Computed values

| Compound | Symmetry | System | Functional | Remark | Harmonic wavenumber (96-site cell, one k-point) [cm-1] |
|---|---|---|---|---|---|
| monoclinic HfO2 | P21/c | Si on Hf's site next to Si on Hf's site, charge +1, C1 symmetry, local vibrational mode: the 2nd highest of 2, mainly a stretch of O-Si | PBEsol at r2SCAN's lattice | its lab check passed, but had no case like this | 837 |